DFT results

| Crystal | Symmetry | System | Method | Remark | Result |
|---|---|---|---|---|---|
| Ba6Ni5O15 | R32 | Co substituting for Ni (site 2 of 3), 1 in 5 | r²SCAN | - | net spin magnetic moment per cell 3.001 μB; max. atomic spin moment m_s 1.723 μB |
| Mg5CdO6 | Cm | - | GGA-PBEsol | - | E_f -2.41 eV per atom |
| CoSeBr | Pmmn | - | r2SCAN+rVV10 | - | magnetization M 0.02 Bohr magnetons per atom |
| W3NbSe5Te3 | Cm | neutral point defect V_Se (site 1 of 5), 24 atoms per supercell | HSE | - | electronic DOS in a window of about ±0.4 eV centered on the Fermi energy 0.226 states/eV per atom |
| Al2Th2C3 | Pnnm | (010) surface plane, t_film = 11.5 Å | HSE | - | electronic DOS in a window of about ±0.2 eV centered on the Fermi energy 0.119 states/eV per atom |
| Ti2Al5 | C2/m | - | EAM (force field) | - | V/N 16.4 Å³/atom |
| ordered Ba0.5Ca1.5Ge | Pmc21 | (110) surface plane, t_film = 8.6 Å | HSE12+SOC | - | calculated E_g (direct) 0.602 eV |
| Zn2IrGe | P63/mmc | (0001) surface plane, t_film = 4.1 Å | HISS | - | electronic DOS in a window of about ±0.2 eV centered on the Fermi energy 0.161 states/eV per atom |
| V5B2P | I4/mcm | neutral point defect H_i, pure-element reservoirs, 32-atom supercell | HSE | doubtful: it includes the strain energy of another functional's geometry | E_f -0.47 eV |
| cubic CdRbF3 | Pm-3m | - | AM05 | - | V/N 17.7 Å³/atom |
| Ga3PdCa3Ge2 | P31m | point defect Al_Ge, 1/6 substitution | GGA-PBEsol | - | substitution energy E_sub 1.13 eV |
| Ba6Se3S2 | C2 | - | r²SCAN | - | calculated density 4.411 g/cm^3; mean NN distance 3.239 Å; lattice parameter a 8.039 Å; b 13.89 Å; lattice constant c 8.049 Å; lattice angle β of the conventional cell 109.6 ° |
| PtPu | Cmcm | - | GGA-PBEsol | - | electronic DOS in a window of about ±0.4 eV centered on the Fermi energy 3.232 states/eV per atom; degree of spin polarisation around E_F 85.43 %; max. atomic spin moment m_s 4.809 μB |
| Ni2W3N | P4132 | point defect C_N, 1/4 substitution | r²SCAN | - | lattice parameter a 6.635 Å; average distance from the dopant site to its 6 nearest neighbors 2.086 Å; relative change in volume per atom 0.458 % |
| BaBi2O4 | C2/m | sheet, 2 layers | HSE06+D3(BJ) | - | ionization potential (IP) 5.32 eV |
| AuHf3N | R-3m | point defect P_N, 1/7 substitution | DFT-LDA | - | electronic DOS in a window of about ±0.4 eV centered on the Fermi energy 0.553 states/eV per atom |
| AgBiW2O8 | I-4 | neutral Li interstitial, 24-atom cell | HSE | - | calculated largest energy gap near the Fermi level 3.460 eV; calculated E_LUMO − E_HOMO 0.000 eV |
| Nb5As4 | I4/m | V substituting for Nb (12-fold site), 1 in 15 | BEEF-vdW | - | substitution energy E_sub 0.28 eV |
| CrTiHfSi2 | Cmmm | - | r²SCAN | - | electronic DOS in a window of about ±0.4 eV centered on the Fermi energy 0.489 states/eV per atom; highest phonon frequency at q = 0 for the cell used in the calculation 509.8 cm^-1 |
| InSbTe3 | P2/m | isolated sheet, 2 monolayers | r2SCAN+D3(BJ) | - | electron work function 5.24 eV |
| ordered Sn0.4Ge0.6 | C2/m | - | GGA-PBEsol | - | lattice parameter a 7.369 Å; b 4.263 Å; lattice constant c 17.69 Å |
| BiZn2Y5 | I4/mcm | neutral point defect V_Zn, 32 atoms per supercell | GGA-PBEsol | - | electronic DOS in a window of about ±0.4 eV centered on the Fermi energy 1.006 states/eV per atom |
| SnIn4Ni15 | P4/mmm | - | GGA-PBEsol | - | electronic DOS in a window of about ±0.4 eV centered on the Fermi energy 1.118 states/eV per atom; degree of spin polarisation around E_F -22.71 %; arithmetic mean of the Voigt and Reuss shear moduli 74.68 GPa; polycrystalline Young's modulus (Hill) 197.0 GPa; C11 238.6 GPa; C12 153.2 GPa |
| Ag4Pd5Mg | P4/mmm | (101) surface plane, t_film = 6.2 Å | HISS | - | calculated band gap E_g 0.00 eV |
| TiNb3Hf3C7 | Cm | neutral point defect V_C (site 5 of 7), 42 atoms per supercell | r2SCAN+SOC | - | electronic DOS in a window of about ±0.4 eV centered on the Fermi energy 0.253 states/eV per atom |
| Al2NiO4 | I41/amd | point defect Pt_Al, 1/8 substitution | r²SCAN | - | electronic DOS in a window of about ±0.4 eV centered on the Fermi energy 0.155 states/eV per atom; degree of spin polarisation around E_F -91.07 %; net spin magnetic moment per cell 7 μB; max. atomic spin moment m_s 1.617 μB |
| K2SnF6 | P-3m1 | - | GGA-PBEsol | - | V/N 15.5 Å³/atom |
| Nb2CN | Cmc21 | - | HSE | - | electronic DOS in a window of about ±0.4 eV centered on the Fermi energy 0.424 states/eV per atom |
| Ti2Hf3C2N3 | Imm2 | neutral point defect V_C (next to 2 Hf and 4 Ti), 50 atoms per supercell | r²SCAN | - | electronic DOS in a window of about ±0.4 eV centered on the Fermi energy 0.295 states/eV per atom |
| Mg4SnSe3Te2 | Cm | - | r²SCAN | - | lattice parameter a 7.043 Å; b 4.070 Å; lattice constant c 16.97 Å; calculated density 4.880 g/cm^3; mean NN distance 2.834 Å; mean separation ⟨d⟩ between selenium and its 6 closest neighbors 2.835 Å |
| SnAu2SbBi2 | Cm | - | MACE-MPA-0 (machine-learned potential) | - | arithmetic mean of the Voigt and Reuss shear moduli 4.52 GPa; polycrystalline Young's modulus (Hill) 13.18 GPa; polycrystalline Poisson's ratio ν (Hill average) 0.457; polycrystalline P-wave velocity 2.341 km s⁻¹; transverse acoustic velocity v_T in polycrystalline form 0.661 km s⁻¹; Debye temperature from elastic wave velocities 73.79 K |
| alpha-Ta2C | P-3m1 | Pb substituting for Ta, 1 in 18 | r²SCAN | - | electronic DOS in a window of about ±0.4 eV centered on the Fermi energy 0.264 states/eV per atom |